Calculated properties

Y2Mn2O7 (space group Fd-3m)
functional: hybrid DFT (HSE06)
theoretical smallest direct band-gap energy Eg,dir: 2.71 eV
theoretical band gap including spin-orbit coupling: 2.70 eV

CuZn₁₄Ga₄Al₅V₈N₃₂ (space group No. 1)
functional: DFT (r2SCAN)
crystallographic density Dx: 5.18 g/cc
signed distance to the hull of all other phases (positive above): 23 meV per atom
energy of cohesion: 4.57 eV atom⁻¹

(1 0 2)-oriented BaV₂WO₆ surface (space group No. 38)
functional: DFT (r2SCAN)
remark: may be polar
E_surf: 1.60 J/m2

Ta4NbRe5 (space group I4/mmm)
functional: DFT (r2SCAN)
E_form: -0.48 eV atom⁻¹

LaTa3O9 (space group Pnma)
functional: DFT (r2SCAN)
STH binding energy: 0.52 eV
self-trapped hole level depth: 1.51 eV

Ti₂Os₃Si (space group No. 71)
functional: DFT (r2SCAN)
crystallographic density Dx: 13.84 g/cc
energy of cohesion: 7.12 eV atom⁻¹
electronic density of states at the Fermi level N(EF): 0.073 per eV per atom

CuAlSe₂ (copper aluminium diselenide) (space group No. 26)
functional: hybrid DFT (HSE06)
theoretical smallest direct band-gap energy Eg,dir: 2.08 eV
theoretical band gap including spin-orbit coupling: 2.05 eV
measured: CuAlSe2 (I-42d): band gap = 2.6 eV; CuAlSe2 (chalcopyrite, I-42d): band gap = 2.67 eV

SrAl₂Ge₂ (space group No. 194)
functional: DFT (r2SCAN)
average volume per atom: 23.2 Å3/atom

Ba₂ZnH₆ (space group No. 164)
functional: r2SCAN+rVV10
crystallographic density Dx: 4.86 g/cc
signed distance to the hull of all other phases (positive above): 39 meV per atom
energy of cohesion: 2.73 eV atom⁻¹

Bi₂Cd₃OF₁₀ (space group No. 5)
functional: DD-r2SCANH with spin-orbit coupling
DD-r2SCANH minimum direct gap minus fundamental gap: 0.00 eV

Mn₃In₃TiSbO₁₂ (space group No. 198)
functional: r2SCAN+U
crystallographic density Dx: 5.88 g/cc
signed distance to the hull of all other phases (positive above): 48 meV per atom

(0 0 1)-oriented YAgZrF₈ surface (space group No. 15)
functional: DFT (r2SCAN)
E_surf: 0.48 J/m2